Simulation summary

- La$_8$FeGa$_2$ [C2/m, monoclinic]: r2SCAN mean Fe spin moment together with the spin it induces in its surroundings 1.67 Bohr magnetons
- CePu$_2$Br$_6$ [C2/m, monoclinic]: r²SCAN+rVV10 Ce local moment 1.40 Bohr magnetons, Pu local moment 5.32 Bohr magnetons
- CuAsP [P2$_1$/c, monoclinic]: r2SCAN conduction-band effective mass 0.46 mₑ
- Sc$_2$Ir$_3$Ga$_5$ [Cmc2$_1$, orthorhombic]: r2SCAN DOS at E$_F$ 0.43 per eV per atom